| formula | system | method | remark | result |
|---|---|---|---|---|
| interstitial H in amorphous InGaZnO4 of low density (4.75 g/cm³) | 168-atom sample no. 4, Fermi level at the conduction band minimum, against ½H2 | HISS | a learned potential made the glass; the activation energy is too high, to judge by measurements | lowest formation energy plus long-range migration barrier (charge +1) 0.94 eV |
| densified amorphous SiO2 | one Kr atom, at one cell's lowest site, centred 2.95 Å from the nearest atom of the undisturbed glass, closest contact Kr to O 3.03 Å | r2SCAN on r2SCAN+rVV10 geometries | not checked against measurements; the glass is a bond-switching model | solution energy (from the free gas, negative if bound) 0.25 eV |
| I-transfer step from adsorbed CH3I to the Rh(111) surface, CH3I* → CH3* + I* | - | RPBE//rev-vdW-DF2 | not checked against measurements | reaction energy (each species adsorbed separately) -1.06 eV |
| clean RuAl(110) | F atom (bonded to Al and Ru of the surface) of reacted XeF2 (split into Xe (on Ru), F (on Al) and F (on Al and Ru)), surface coverage 1.00 nm⁻² | RPBE ΔSCF on r2SCAN+rVV10 geometries | not checked against measurements; other products may be lower | core-level F 1s binding-energy shift (relative to F bonded to Xe in gaseous XeF2, after adding the adsorbate-free surface's work function) -2.66 eV |
| Si | carbon-carbon pair (C(i)–C(i)), charge -1, C2h symmetry, local vibrational mode: the highest of 5, shared by the defect's C and C | HSE06 at r2SCAN's lattice | - | harmonic wavenumber (64-site cell, one k-point) 1174 cm-1 |
| bare Cu(111) | reaction Si2Cl6 → Si(SiCl3)Cl2* + Cl* at a full inhibitor layer of butanethiol (bound by BuSH → C4H9S* + ½ H2; 6.1 per nm²), 1.48 nm² cell | optB88-vdW//r2SCAN+rVV10 | not checked against measurements; a surface atom is drawn up, over an unknown barrier; from a constrained structure, not a true saddle; its electronic state is in doubt | transition-state energy (relative to the separated reactants) 1.66 eV; activation barrier (from the adsorbed state) 2.22 eV; shift of the transition-state energy by the inhibitor (inhibited less uninhibited surface, each at its best site) 1.53 eV |
| bare Ru(0001) surface | reaction MoCl5 → MoCl4* + Cl* at a full inhibitor layer of (dimethylamino)trimethylsilane (bound by SiMe3(NMe2) → SiC5H14N* + ½ H2; 1.9 per nm²), 1.57 nm² supercell | r2SCAN+rVV10 | the inhibitors move aside, over an unknown barrier | reacting Mo-Cl distance at the transition state 3.04 Å; reacting Cl-Ru distance at the transition state 2.49 Å |
| amorphous HfO2 with 6.7×10¹⁴ OH/cm² | H2O adsorbed on a full inhibitor layer of trichloro(propyl)silane (bound by Si(nPr)Cl3 + H* → SiC3H7Cl2* + HCl; 2.5 per nm²), 1.19 nm² supercell | r2SCAN+rVV10 | one patch of a glass that a learned potential made | shortest distance from the molecule's O to the surface's Hf 2.32 Å; shortest distance from the molecule's H to the surface's Cl 2.19 Å; net Bader charge of the adsorbed molecule 0.02 e |